O vacancy in the interfacial region between Al₂O₃ and the As-terminated In₀.₅Ga₀.₅As(001) substrate, 3.6 Å into the amorphous Al2O3 from interface 2, the lower As-terminated (001) face of In0.5Ga0.5As against Al2O3, at a site bonded to 3 Al by TASK (remark: one site in one model; shallow levels aren't counted; includes a wider rearrangement of the stack; a lower structure may be missing) -> stable charge across the gap of In0.5Ga0.5As 2 e